Computed values

[r2SCAN + a Boltzmann-Landauer line model] a polycrystalline fcc Ir interconnect line with no liner, trench twice as deep as wide, 295 K, diffuse walls, grains as long as the conductor is wide (remark: not checked against measurements; some of the line model's inputs missed their lab checks; the functionals differ widely on the bulk resistivity): resistance per length (8 nm wide trench) = 1220 Ω/μm, resistance per length (10 nm wide trench) = 670 Ω/μm, resistance per length (15 nm wide trench) = 232 Ω/μm, resistance per length (20 nm wide trench) = 112 Ω/μm, resistance per length (50 nm wide trench) = 12.7 Ω/μm
[ωB97X-D3(BJ)] gaseous AlH2(NMe2)⁻, doublet, anion of: (dimethylamido)dihydridoaluminium (remark: the ion is at best metastable): Al-H distance (center to ligand) = 1.632 Å, Al-N distance = 1.855 Å, H-Al-H angle = 115 degrees, H-Al-N angle = 108 degrees
[PBEsol] cubic boron nitride, point defect O_N, net charge +1 e: distance from O to B (the 4 nearest B) = 1.64 Å, stretching force constant between O and B (the 4 nearest B) = -0.1 eV/Å²
[RPBE//rev-vdW-DF2] the reaction Ti(cyclo[CCHCHCHCH])(N(CH3)2)3* → Ti(N(CH3)2)3* + cyclo[CCHCHCHCH]* on Al-terminated Al3Ti(110) (remark: this method puts whole depositions too far uphill): reaction energy (each species adsorbed separately) = -0.52 eV